Computed values

r2SCAN-D4//PBE0-D3(BJ) predicts that the gas-phase reaction PdMe2(PMe3)2 → PdMe(PMe3)2 + Me (remark: not checked against measurements) has a reaction enthalpy for bond cleavage at 298 K of 215.7 kJ/mol.
r2SCAN meta-GGA gives H interstitial at the coincidence-site interface between Si-terminated CoSi2(111) and N-terminated WC-type TaN(0001) (lowest-energy interstitial site, 1 solute per 0.86 nm², 7:12 surface-cell coincidence, twist 10.9°, TaN strain -2.2% and -2.2%) (remark: not checked against measurements; an idealized interface, with no sites tried inside the TaN; a lower structure may exist; the clean interface may be only metastable) an E_seg relative to a bulk CoSi2 interstitial site (negative = bound) of -0.91 eV.